Simulation summary

Within PBE, LiSbSn2O6 (space group No. 146) is found to have a K_0 of 86 GPa. Within RPBE+D3, the (0001) face of trigonal Te (space group No. 152) (11.9-Å-thick slab) (remark: doubtful: it includes the strain energy of another functional's geometry) is found to have a surface energy of 0.46 J/m2. Neutral lithium at an interstitial site (Li_i) in diamond cubic Si (32-atom host supercell) was studied in GFN1-xTB (tight binding), where its theoretical widest band gap in the vicinity of the Fermi level equals 0.590 eV and its theoretical occupied-unoccupied gap equals 0.000 eV. When undoped Si (diamond structure, Fd-3m) is measured, the band gap is 1.12 eV. Within PBE, the (111) surface of L12 NbCo3 (space group Pm-3m) (6.2 Å film) (remark: doubtful: it includes the strain energy of another functional's geometry) is found to have a surface energy of 2.63 J/m2. Within PET-OMat-S (machine-learned potential), neutral antisite carbon on the silicon sublattice (C_Si) (site 1 of 3) in SnSi5C6 (space group No. 5) (36 atoms per supercell, pure elements as reference) is found to have an energy of formation of 3.89 eV. Cu substituting for Si in NaAlSi (space group Cmme) (under -1% of biaxial strain in the (110) plane, 1 in 8) was studied in PBE, where its density of states within about 0.4 eV of the Fermi energy equals 0.223 states/eV per atom. Within PBEsol, copper substituting for zinc (Cu_Zn) (site 2 of 3) in 6H-ZnS (1 in every 18 substituted) (remark: doubtful) is found to have a M_tot per cell of 0.116 μ_B and a maximum site-projected spin moment of 0.038 μ_B. The (1 1 1) face of L12 PtNi3 (4.2-Å-thick slab) was studied in LDA, where its vacuum work function equals 5.30 eV. The (1 1 0) face of RuNiAl2 intermetallic (space group No. 123) (10.5-Å-thick slab) was studied in LDA (remark: doubtful: it includes the strain energy of another functional's geometry), where its surface energy equals 2.31 J/m2. Within r²SCAN, antifluorite Mg2Ge is found to have a theoretical minimum direct band gap of 1.688 eV. As measured, it has a smallest direct gap of 1.64 eV (antifluorite, E0 transition at k = 0, tentative assignment, electroreflectance). The (1 1 0) face of Heusler MnNi2Sb (space group No. 225) (6.3-Å-thick slab) was studied in r2SCAN+rVV10 (remark: doubtful: it includes the strain energy of another functional's geometry), where its surface energy equals 1.31 J/m2. The (1 0 0) face of hafnium titanium oxide HfTiO4 (space group No. 119) (7.8-Å-thick slab) was studied in PBEsol, where its electron affinity χ equals 3.80 eV. Within PBE, rocksalt ZrN is found to have a unit-cell parameter a of 4.596 Å. As measured, it has a = 4.577 Å (fcc). A sheet of Sn3SSe5 (space group R3) (1 layer) was studied in PBE+D3(BJ), where its hole effective mass m_h* harmonically averaged over directions equals 0.403 m_0. MgCdZn2O4 (space group P3m1) was studied in HSE06@PBE, where its theoretical widest band gap in the vicinity of the Fermi level equals 1.940 eV and its theoretical occupied-unoccupied gap equals 1.940 eV. Within AM05, the (0 0 1) face of Hf3C2N (space group No. 139) (6.9-Å-thick slab) is found to have a vacuum work function of 3.19 eV. Within PBEsol, the (010) surface of TiGeO4 (space group Cmmm) (9.8 Å film) is found to have an IP of 7.52 eV. The (1 1 0) face of ScTaRu2 intermetallic (space group No. 225) (4.4-Å-thick slab) was studied in r2SCAN+SOC (remark: doubtful: it includes the strain energy of another functional's geometry), where its surface energy equals 2.28 J/m2. A neutral vacant mercury site (Va_Hg) in NaLiHg intermetallic (space group No. 187) (36 atoms per supercell, pure elements as reference) was studied in PBE, where its energy of formation equals 0.80 eV. ZrSiC2 (space group P63mc) was studied in HSE06@PBE, where its theoretical E_g equals 1.60 eV. Within PBEsol, the strontium lead hafnium oxide Sr2PbHfO6 (space group No. 225) is found to have a largest normal-mode wavenumber at the simulation cell's Brillouin-zone center of 811.8 cm-1. Carbon substituting for phosphorus (C_P) in sodium mercury phosphide Na4HgP2 (space group No. 166) (1 in every 8 substituted) was studied in r²SCAN, where its M_tot per cell equals 1 μ_B and its maximum site-projected spin moment equals 0.468 μ_B. the yttrium aluminum gallium nitride Y4AlGaN6 (space group No. 146) was studied in PBE (remark: doubtful: it includes the strain energy of another functional's geometry), where its mixing energy relative to Y2AlN3 and Y2GaN3 in the R3 structure equals 4.052 meV per atom. Within MACE-MPA-0 (machine-learned potential), the (11-20) face of GaAl2P2As (space group No. 156) (5.9-Å-thick slab) is found to have a surface energy of 0.72 J/m2. The (1 0 0) face of indium aluminum antimonide In2AlSb3 (space group No. 119) (9.1-Å-thick slab) was studied in HSE06@PBE, where its theoretical minimum direct band gap equals 1.371 eV. The (0 0 1) face of MgSiO3 (space group No. 12) (11.1-Å-thick slab) was studied in PBE, where its mean nearest-neighbor separation equals 1.703 Å, its slab thickness between the outermost nuclei equals 10.01 Å and its shortest interatomic distance equals 1.594 Å. Within PBEsol, the (0 1 0) face of SnGeSb2Te5 (space group No. 8) (9.2-Å-thick slab) is found to have a vacuum work function of 4.62 eV. the hafnium tantalum silicide HfTaSi4 (space group No. 12) was studied in PBEsol, where its mean atomic volume equals 15.3 A^3/atom. Within r2SCAN+rVV10, a neutral antimony interstitial (Sb_i) in Sb4SeTe5 (space group No. 12) (30 atoms per supercell, pure elements as reference) (remark: doubtful: it includes the strain energy of another functional's geometry) is found to have an energy of formation of 2.95 eV. A neutral vacant nitrogen site (Va_N) (next to 2 Nb, 3 W and 1 Zr) in zirconium niobium tungsten nitride ZrNbW2N4 (space group No. 25) (32 atoms per supercell, pure elements as reference) was studied in PBEsol, where its energy of formation equals 1.80 eV. Ag2P2Te5S (space group No. 5) was studied in PBE+D3, where its heat of formation equals 0.02 eV/atom. Within r²SCAN, the (0001) face of hcp Cu (6.2-Å-thick slab) (remark: doubtful) is found to have a density of states within about 0.2 eV of the Fermi energy of 0.343 states/eV per atom.